Task: estimate the r2SCAN result for K2VO2F3 [Pnma].
Answer: elastic constant C44 19.9 GPa, elastic constant C55 25.7 GPa and elastic constant C66 15.9 GPa

Q: What does r2SCAN give for Fe2Ba2NaN3 [C2/c, #15]?
A: The total magnetic moment per atom is 0.00 Bohr magnetons per atom.

Task: estimate the r2SCAN result for Ga2Ru [Fddd, #70].
Answer: magnitude of e²qQ/h at the Ga site 29.6 MHz and highest NQR transition frequency for Ga 14.9 MHz

Q: What does r2SCAN give for Co2Rh2Ir3 [C2/m]?
A: The D(E_F) is 1.00 per eV per atom.

Task: estimate the r²SCAN+rVV10 result for C12H13N3O4S [P-1].
Answer: CBM effective mass 8.00 m_0

Q: What does r²SCAN shifted to the HSE06 gap give for NpY2K2O6 [C2/m, #12]?
A: The RI (λ = 589 nm, ⊥ ab plane) is 1.70, the refractive index at 589 nm in a direction 6° from the a axis is 1.82 and the n(589 nm) at 6° from the b axis is 1.82.

Q: What does r2SCAN give for PdIr2RuLa6 [R3, #146]?
A: The imaginary part of the interband dielectric function at 3 eV is 15 and the imaginary part of the interband dielectric function at 5 eV is 7.0.

Q: What does r2SCAN give for Zn7Pd2Y3 [R-3m, #166]?
A: The distance between the nearest palladium and zinc atoms is 2.61 angstrom, the first-neighbor distance r(Zn–Zn) is 2.65 angstrom, the distance between the nearest yttrium and palladium atoms is 3.08 angstrom and the distance between the nearest yttrium and zinc atoms is 3.11 angstrom.